Computed values

* rutile TiO2 with 2 Ti replaced by Al and 1 oxygen vacancy in a supercell of 16 formula units, lowest-energy configuration found, (101) film strained 50% of the way to the SnO2 lattice, space group P1, ideal rutile axes: PBEsol (remark: not checked against measurements; the rutile cell can't hold a distortion that may lower it; for one orientation of the dopants) cell parameter a 4.661 angstrom, b-axis length 4.675 angstrom, unit-cell edge length c 2.920 angstrom, formula-unit volume 31.79 Å3, max(abs(α − 90°), abs(β − 90°), abs(γ − 90°)) 2.2 °
* gaseous CrCl2, name: chromium dichloride: ωB97M-V without VV10//ωB97X-D3(BJ) permanent dipole moment 2.62 D
* a-InGaZnO (In:Ga:Zn = 1:2:1), O atom (bonded to 1 In and 2 Ga at 1.85 to 2.13 Å), undefected host, quenched structure no. 3: LAK on r2SCAN geometries (remark: such values missed their lab check; a learned potential made the glass) C_Q(¹⁷O) 4.12 MHz
* one CO molecule on free-standing monolayer h-BN with a triangular nine-atom hole (six B and three N) whose 9 rim atoms each carry one H: r2SCAN+rVV10 ZPE correction to the energy of the transition state for passing through, relative to the free gas 0.023 eV
* a-InGaZnO (In:Ga:Zn = 4:2:3), In atom (bonded to 4 O; to 5 O without the defect; 3.93 Å from the defect) at interstitial H (charge -1; as H on metal; nearest metals Zn at 1.7 Å, In at 2.0 Å, Zn at 2.4 Å, Ga at 3.2 Å and In at 3.2 Å): r²SCAN (remark: not checked against measurements; a learned potential made the glass; usually not the lowest form at this charge; without the cell's charged background, about 0.2 eV higher per unit of positive charge; with the core hole its sign may differ) In 1s XPS binding energy shift (initial-state approximation) referenced to the mean of all In sites in the defect-free film 0.18 eV, ΔEB(In 1s, initial state) with respect to the same site in the defect-free cell -0.13 eV
* SiGe (F-43m) with Al on 3.7% of the Ge sites (8.7×10²⁰ cm⁻³), ordered alloy, periodic array of neutral dopants, at the undoped r2SCAN lattice, no spin-orbit coupling: LAK on r2SCAN geometries (remark: not checked against measurements) Ec(L) − E_CBM in the undoped host 0.451 eV, doping-induced change in the conduction valley offset EL − Ec 0.012 eV
* beta-Si3N4 (P63/m), interstitial Si, charge -3, spin 1/2, about C3h symmetry, nucleus: N with 3 Si at 1.73 to 1.82 Å, 2.73 Å from the atom with the most spin, mean of 3 alike: HSE06 ¹⁴N Fermi contact hyperfine constant -0.31 MHz, ¹⁴N anisotropic hyperfine constant b (A∥ = a + 2b) 0.26 MHz, e²Qq/h (¹⁴N) -2.44 MHz, EFG asymmetry parameter η 0.24, Voronoi spin population of the atom 0.006 electrons, p-projected spin magnetization within the atom's PAW sphere 0.001 electrons
* amorphous InGaZnO4 with a low mass density of 4.75 g cm⁻³, O atom (bonded to 2 Ga and 1 Zn; 2.99 Å from the defect) at an O vacancy holding one H (charge +1; as H on metal; the missing O was bonded to 1 Ga and 3 Zn; nearest metals Ga at 1.7 Å, Zn at 2.0 Å, Zn at 2.3 Å, Zn at 2.6 Å and Ga at 3.8 Å): r²SCAN (remark: not checked against measurements; a learned potential made the glass; without the cell's charged background, about 0.2 eV higher per unit of positive charge; with the core hole its sign may differ) O 1s XPS binding energy shift (initial-state approximation) referenced to the mean of all O sites in the defect-free film -0.26 eV, ΔEB(O 1s, initial state) with respect to the same site in the defect-free cell 0.33 eV
* monoclinic Ga2O3 (C2/m), isostructural with β-Ga2O3, a > c > b, 104° between a and c, [010] tensile strain under uniaxial stress conditions: r²SCAN (remark: past the first instability in r2SCAN) strain perpendicular to both the pulling direction and [100] at 10% axial extension 0.0 %, strain perpendicular to both the pulling direction and [100] at 12.5% axial extension 0.1 %, strain perpendicular to both the pulling direction and [100] at 15% axial extension 0.1 %, strain perpendicular to both the pulling direction and [100] at 17.5% axial extension 0.3 %, strain perpendicular to both the pulling direction and [100] at 18.8% axial extension 0.4 %, strain perpendicular to both the pulling direction and [100] at 20% axial extension 0.6 %
* acac adsorbed on Mo(321), acac: acetylacetonate: rev-vdW-DF2 shortest adsorbate-to-substrate C–Mo bond distance 2.27 angstrom, shortest adsorbate-to-substrate O–Mo bond distance 2.06 angstrom, maximum C-C bond length within the adsorbate 1.52 angstrom, r_max(C–O), adsorbate-internal bonds 1.42 angstrom
* reaction Ir(C2H4)2Cp(g) + 19/2 H2(g) → Ir(s) + C2H4(g) + 7 CH4(g): ωB97M(2) with measured sublimation enthalpies (remark: the same calculation in ωB97M-V missed its lab check) ΔH_298K for the reaction -6.81 eV
* diamond cubic Si (Fd-3m), Bi on Si's site next to N on Si's site, charge 0, C3v symmetry, local vibrational mode: the only one, 2-fold degenerate: r²SCAN harmonic wavenumber shift Δν for ¹⁵N-for-¹⁴N substitution at the defect's nitrogen atom -17.4 cm⁻¹
* W(CO) + PH3 dissociation channel of the isolated W(CO)(PH3) molecule: r2SCAN-D4//ωB97X-D3(BJ) (remark: not checked against measurements; a ground state's spin is unsure) bond dissociation energy (BDE) at 0 K 1.49 eV
* B-doped layered hexagonal AlN (25% of cation sites, layers held flat), fully relaxed, single Al36B12N48 SQS: PBEsol (remark: not checked against measurements) unit-cell parameter a 3.070 angstrom, cell parameter c 4.551 angstrom
* the gas-phase dissociative electron attachment e⁻ + GaH2(OH) → GaH2 + OH⁻: PBE0-D3(BJ)//ωB97X-D3(BJ) (remark: not checked against measurements) thermochemical reaction threshold ΔE(0 K) 2.86 eV
* substitutional B on Si sites at the Σ11 (113)[1-10] STGB in fluorite CoSi2, solute coverage of 2.13 nm⁻²: LAK + Landauer transport (remark: the same calculation in r2SCAN missed its lab check on pure metals' clean boundaries; may not be converged) ΔγGB (specific resistance change from the clean GB) -0.35 fΩ m², area-normalized resistance 1.72 fΩ m², ⟨R⟩, average electron reflection probability 57.7 %, area-normalised Landauer conductance, G/A 0.3364 ×10¹⁵ S/m²
* the aqueous reaction Si(OH)2(OSiH3)(CH=CH2) + HF → SiF(OH)2(CH=CH2) + SiH3(OH), undissociated molecules at 1 mol/L in pure water, no explicit solvent: PBE0-D3(BJ)/SMD//B3LYP-D4 (remark: checked against only a few measurements; the continuum hydrates HF too weakly) Gibbs free energy change for the reaction at 25 °C -29.7 kJ mol⁻¹
* pre-reaction complex of the gas-phase protolysis AlCl3 + N2H4 → Al(NH2NH)Cl2 + HCl, singlet state: ωB97M-V//ωB97X-D3(BJ) (remark: not checked against measurements) H − H(separated reactants) at 298 K -163.6 kJ mol⁻¹
* wet-etch step in which aqueous HF breaks the Ga-N bond of [Ga(OH)3-NH2]⁻ (model cluster for GaN at high pH), plus 3 explicit H2O, etchant conc. 1 M, route beginning with attachment of the incoming group to the metal: ωB97M-V/SMD//B3LYP-D4 (remark: this method missed its lab check; the metal has fewer neighbors than in many solids, so may react far more easily than its film; the metal may hold too few waters; ωB97M-V's barriers on metals are below measured ones) electronic part (gas phase) of the Gibbs activation barrier at 25 °C 44.0 kJ mol⁻¹, contribution of implicit solvation to the free energy of activation at 25 °C -10.8 kJ mol⁻¹, ΔZPE‡ at 25 °C -8.5 kJ mol⁻¹, thermal enthalpy contribution to the Gibbs free energy of activation at 25 °C 2.9 kJ mol⁻¹, entropic barrier −TΔS‡ at 25 °C -9.4 kJ mol⁻¹
* an isolated pair of neutral N and Hg atoms, lowest electronic state found, positive if the Hg end is positive: scalar-relativistic r2SCAN permanent dipole moment (PDM) at R = 0.5 Å -3.21 D, permanent dipole moment (PDM) at R = 0.6 Å -2.21 D, permanent dipole moment (PDM) at R = 0.7 Å -1.95 D, permanent dipole moment (PDM) at R = 0.8 Å -1.79 D, permanent dipole moment (PDM) at R = 0.9 Å -1.38 D, permanent dipole moment (PDM) at R = 1 Å -0.71 D
* oxygen vacancy in amorphous Ga–Zn–O (Ga:Zn = 1:5), average of all samples: DD-PBE0 (remark: a learned potential made the glass; not checked against measurements) percolation barrier for migration, referenced to the deepest site, charge +2 1.54 eV
* polar o-ZrO2 with 3.12% of the cations replaced by Ba and 1.56% of the O sites left vacant as compensation, εxx = εyy = +3% referred to the polar phase's (001) plane, this phase's own lowest-energy orientation, one SQS realization, Zr31BaO63: PBEsol (remark: not checked against measurements) computed VBM–CBM gap (counting any defect levels) 3.69 eV
* bare Cu(111), reaction HCOOH → CHO2* + H* (by C-H scission), 0.88 nm² cell: RPBE//r2SCAN+rVV10 (remark: not checked against measurements) E(adsorbed products) − E(separated reactants) 0.80 eV
* rutile TiO2 with 2 Ti replaced by Y and 1 oxygen vacancy in a supercell of 8 formula units, most stable configuration found, (101)-oriented film pseudomorphic on SnO2, P1 symmetry: r2SCAN+rVV10 (remark: not checked against measurements) oxygen character of the valence-band-edge states 0.99, fraction of Ti character at the bottom of the conduction band 0.93, fraction of O character at the bottom of the conduction band 0.05